Formula; Space group; Case; Functional; Valence band maximum below the vacuum level [eV]
UFe₄P₁₂; Im3̄, #204; (110) facet, outermost layer a half layer of P, subsurface Fe₂P₂, from the bulk band edges; r²SCAN; 5.01
Pd₂Se₃; Cmcm, #63; (010) facet, outermost layer 2 Se, subsurface Se, from the bulk band edges; r2SCAN+rVV10; 4.96
RbCdZrF7; Cmcm; (110) surface, ending in half a plane of Rb over F, from the bulk band edges; HSE06; 9.59
HgZnSe₂; Pna2₁, #33; (110) facet, outermost layer ZnSe, subsurface ZnSe, from the bulk band edges; r2SCAN+rVV10; 5.71